At the r2SCAN+rVV10 level, the band of the bend of OH bonded to Si (mixed with the Si-O stretch of OH bonded to Si; motion of the slab's own bonds; the 3rd highest in wavenumber of 3 such; 2 modes per cell) at the reacting site before the step O-H* + SiMe3(NC4H8) → O-SiMe2(NC4H8)* + CH4 on OH-terminated amorphous SiO2 (4.1 OH nm⁻²) (1.5 nm² surface cell) (remark: such values missed their lab check in r2SCAN+rVV10; one small patch, and a learned potential made the glass) shows a harmonic wavenumber of the band's lowest mode of 846 cm-1, a harmonic wavenumber of the band's highest mode of 878 cm-1, a harmonic wavenumber (as seen by a field normal to the surface) of 853 cm-1 and a harmonic wavenumber (as seen by a field parallel to the surface) of 863 cm-1.
According to rev-vdW-DF2, solid In2(C10H22N2O2)(iPr)4 (C10H22N2O2 has SMILES CC(C)(C)N([O-])CCN([O-])C(C)(C)C) (hypothetical molecular crystal built by substitution into the Ga analogue's structure, P21/c, 4 f.u. per primitive cell) (remark: this method missed its lab check on differences between like compounds; the real compound may be bridged, and far less volatile; this functional's sublimation energies depend on the pseudopotentials) has a static sublimation energy (no vibrations) of 143.9 kJ/mol, a sublimation enthalpy at 298 K (estimated as the static energy minus 2RT) of 138.9 kJ/mol, an energy to separate the crystal into unrelaxed molecules of 154.5 kJ/mol and an energy change of a free molecule on relaxing from its shape in the crystal of -10.7 kJ/mol.